Simulation summary

HfTaSnSe6 [Cm], sheet, 1 layer | rVV10 | cleavage energy 0.40 J m⁻²
Mo4Ti3HfC8 [P2/m, no. 10], neutral V(C) defect (site 3 of 3), relative to the pure elements, supercell of 32 atoms | r²SCAN | formation enthalpy -0.11 eV
SnAg2Zr [Fm-3m, no. 225] | HSE06 | V/N 19.7 Å3/atom
SnAg6Mg8, (10-11) slab, ~13 Å thick, indexed on the ordered crystal's axes, outermost Ag replaced by Pd | HSE12s | workfunction 3.89 eV
HgAs2 [P-3m1] | PET-OMAD-S+D3(BJ) (machine-learned potential) | formation energy from the elements 0.07 eV/atom
Ir5V (010) [Cmmm, no. 65], thickness t = 11.4 Å | HSE06 | workfunction 5.04 eV
KAgF3 [Pnma], (001) surface, 12.0 Å film | HSE06 | calculated band gap 0.00 eV
TaNiO4 (110) [I41md, no. 109], thickness t = 4.6 Å | N12-SX | maximum site-projected spin moment 0.888 μ_B